- gamma-titanium monoaluminide (P4/mmm), uniaxial [100] strain of -2%: EAM (force field) lowest optical-branch frequency at the BZ center (negative for an imaginary mode) 271.4 cm⁻¹
- SnSi3 (P3m1), uniaxial [11-20] strain of +0.8%: PET-OMAD-S (machine-learned potential) lowest optical-branch frequency at the BZ center (negative for an imaginary mode) 63.13 cm⁻¹
- NaH (Fm-3m), -1.5% biaxial strain in the (001) plane: DFT-PBEsol lowest optical-branch frequency at the BZ center (negative for an imaginary mode) 481.4 cm⁻¹, mean high-frequency relative permittivity 3.263, directionally averaged long-wavelength refractive index 1.806, birefringence (ne − no) 0.014 [experiment: unstrained NaH (Fm-3m): refractive index 1.47 (at 589 nm, 298 K)]
- α-cristobalite GeO2 (P41212), -1.2% biaxial strain in the (001) plane: DFT-PBEsol lowest optical-branch frequency at the BZ center (negative for an imaginary mode) 70.88 cm⁻¹